Simulation summary

Formula	Case	Functional	ΔE_elec (quartet − doublet) [eV]
gaseous Co(OAc)3⁺	doublet, cation of: tris(acetato)cobalt	PBE0-D3(BJ)//ωB97X-D3(BJ)	0.61